DFT results

tetragonal GeSb2Te4 (GST124) [#119]
functional: AM05
formation energy per atom: -0.01 eV per atom
experimental value: GeSb2Te4 (phase not stated): formation enthalpy -92 kJ/mol